DFT results

adsorbed N2 on Ru(0001) (cyclopentadienyl precoverage 1.9 nm⁻²), surface cell area 1.59 nm² by r²SCAN+rVV10//rev-vdW-DF2 (remark: the same calculation in rev-vdW-DF2 missed its lab check on clean surfaces; the clean surface's cell may differ in width) => adsorption energy relative to that on the clean surface (positive = destabilized) -0.14 eV
CH3OH adsorbed on the (111) face of iridium after preadsorption of 1.9 C5H4CH3 groups per nm², surface cell area 1.61 nm² by rev-vdW-DF2 (remark: this method missed its lab check on clean surfaces; the clean surface's cell may differ in width; it binds differently on the clean surface) => adsorption energy relative to that on the clean surface (positive = destabilized) 0.17 eV
additional Si adatom on Mo(110) already carrying 11.4 Si atoms/nm², surface cell area 1.75 nm² by r²SCAN+rVV10//rev-vdW-DF2 (remark: the same calculation in rev-vdW-DF2 missed its lab check on clean surfaces; the clean surface's cell may differ in width) => adsorption energy relative to that on the clean surface (positive = destabilized) 0.25 eV
EtCp adsorbed on Ni/Si-terminated NiSi(111) precovered with 1.9 (EtCp) per nm², surface cell area 1.54 nm² by rev-vdW-DF2 (remark: this method missed its lab check on clean surfaces; the clean surface's cell may differ in width) => adsorption energy relative to that on the clean surface (positive = destabilized) 0.17 eV
BH2 adsorbed on Rh(111) precovered with 1.9 acac per nm², 1.57 nm² cell, acac: acetylacetonate by rev-vdW-DF2 (remark: this method missed its lab check on clean surfaces; the clean surface's cell may differ in width) => adsorption energy relative to that on the clean surface (positive = destabilized) 0.06 eV